Calculated properties

Ca₄Ag₂CN in Amm2; r2SCAN+rVV10 (remark: doubtful: it includes the strain energy of another functional's geometry); energy of mixing from Ca2AgN and Ca2AgC in the Cmcm structure 3.099 meV/atom